Simulation summary

Formula, Symmetry, System, Method, Remark, Result, lab value
Pb3S2Te(010) slab, "C2/c, #15", 19.5 Å slab, DFT-LDA, -, ionization potential 4.84 eV, -
AuAg2S2, I4/mmm, "(101) surface, 7.2 Å film", SCAN+rVV10, -, density of states within about 0.2 eV of the Fermi level 0.505 states/eV per atom, -
Ba2AuP, "I4/mmm, #139", -, r²SCAN, -, elastic constant C44 18.63 GPa; Poisson's ratio (Hill average) 0.262; longitudinal speed of sound in a polycrystal 3.264 km/s; transverse speed of sound in a polycrystal 1.854 km/s; elastic Debye temperature 196.3 K, -
Ba2PdSe, "R-3m, #166", "neutral Ba monovacancy, periodic cell with 28 atoms", mBEEF, doubtful, net spin moment of the cell 2.001 μB, -
Si4Ge3Sn, Pmm2, "neutral Ge vacancy (site 1 of 2), 32-atom cell", r²SCAN, doubtful, net spin moment of the cell 0.369 μB; largest spin moment on one atom 0.185 μB, -
Fe3RuCoNi2, "Amm2, #38", -, PET-OMat-S (machine-learned potential), -, energy of formation 0.09 eV per atom, -
Sc3Mo4(100) slab, "I4/mmm, #139", 4.8 Å slab, HSE, doubtful: it includes the strain energy of another functional's geometry, surface energy 2.22 J/m², -
Li2O, Fm-3m, "P substituting for O, 1 in 16", GGA-PBEsol, -, calculated widest gap near the Fermi level 3.056 eV; calculated gap between filled and empty levels 0.000 eV, undoped Li2O (Fm-3m): band gap 8.0 eV (single crystal)
GaAl3Sb4, Cc, "neutral Al vacancy (site 3 of 3), 32-atom cell", r²SCAN+SOC, -, calculated widest gap near the Fermi level 0.866 eV; calculated gap between filled and empty levels 0.000 eV, -
Sc5Sb4S, I4/mmm, "(100) surface, 8.1 Å film", optB88-vdW, doubtful: it includes the strain energy of another functional's geometry, surface energy 1.07 J/m², -
Ni7Cu2(11-20) slab, "P-31m, #162", 8.5 Å slab, GGA-PBEsol, -, surface energy 2.52 J/m², -
Fr4ClBr3, "Pm-3m, #221", "neutral Br self-interstitial, periodic cell with 32 atoms", r²SCAN+D3(BJ)-ATM, -, net spin moment of the cell 1 μB; largest spin moment on one atom 0.444 μB, -
Ti4WRh3, "P4/mmm, #123", -, r²SCAN, -, volume 15.1 Å³ per atom, -
Sr2Ca4La, "P3m1, #156", -, MACE-MPA-0 (machine-learned potential), -, bulk modulus 18 GPa, -
SiBiTe3, "P-31m, #162", -, TASK, -, mean electron mass 0.32 electron masses, -
Ag5Cu4, "I4mm, #107", "neutral Ag monovacancy (site 4 of 5), silver-rich, 36 atoms/cell", GGA-PBEsol, doubtful: it relaxed to a cell whose proportions differ from the given one's by over 8%, defect formation energy 1.07 eV, -
MgBiO3, R3, -, MACE-MPA-0 (machine-learned potential), -, bulk modulus 111 GPa, -
Ta5NbRu6, "C2/m, #12", "neutral Ta monovacancy (site 1 of 3), periodic cell with 24 atoms", r²SCAN, -, density of states within about 0.4 eV of the Fermi level 0.684 states/eV per atom, -
Sr5Ag2In, "Fmmm, #69", -, HSE, -, density of states within about 0.4 eV of the Fermi level 0.630 states/eV per atom, -
Mo3VS5Se3, "Pm, #6", "neutral Mo monovacancy (site 1 of 3), 24-atom host supercell, chemical potentials taken from the elemental phases", TM, doubtful: it includes the strain energy of another functional's geometry, defect formation energy 5.62 eV, -
BaMg5Pt2, Immm, "(010) surface, 12.2 Å film", DFT-LDA, -, density of states within about 0.2 eV of the Fermi level 0.570 states/eV per atom, -
Sn3GeSi2N8, "R3m, #160", "neutral antisite Si on the N sublattice (next to 1 Ge), 28-atom host supercell, chemical potentials taken from the elemental phases", PET-OMat-S+D3(BJ) (machine-learned potential), -, defect formation energy 6.50 eV, -
Ni2AuIn, P6mm, "(10-10) surface, 5.8 Å film", HSEsol, doubtful, density of states within about 0.2 eV of the Fermi level 0.298 states/eV per atom, -
CoPtNi6, "P-6m2, #187", "neutral antisite Co on the Ni sublattice (site 1 of 2), 24-atom host supercell, chemical potentials taken from the elemental phases", PET-OMat-S (machine-learned potential), -, defect formation energy -0.09 eV, -
Nb4WGe3, "I4/mcm, #140", -, DFT-LDA, doubtful: it includes the strain energy of another functional's geometry, energy of formation -0.43 eV per atom, -
Ac2Cu2O5(100) slab, "C2/m, #12", 12.7 Å slab, HISS, doubtful: it includes the strain energy of another functional's geometry, surface energy 0.58 J/m², -
Pt3Ag(11-20) slab, "R-3m, #166", 4.1 Å slab, r²SCAN, -, surface energy 1.95 J/m², -
NiIn6, "P4/mmm, #123", -, MACE-MPA-0 (machine-learned potential), -, volume 24.2 Å³ per atom, -
Si5CGe4(010) slab, "Cm, #8", 3.7 Å slab, r²SCAN, -, electron affinity 4.37 eV, -
La2ZnCrO6, "R-3, #148", "Ga replacing Zn, 1-in-4 replacement", r²SCAN, -, net spin moment of the cell 9 μB; largest spin moment on one atom 2.321 μB, -
Cs3Cl2Br(11-20) slab, "P-3m1, #164", 9.9 Å slab, PBEsol+D3(BJ), -, electron affinity 1.33 eV, -
Pd4Si, "Fdd2, #43", "Ge replacing Si, 12.5% Ge substitution", r²SCAN+D3(BJ)-ATM, "doubtful: the cells may differ in a second way, such as a distortion that only some of them made, so their differences needn't come from the stated change", density of states within about 0.4 eV of the Fermi level 0.430 states/eV per atom, -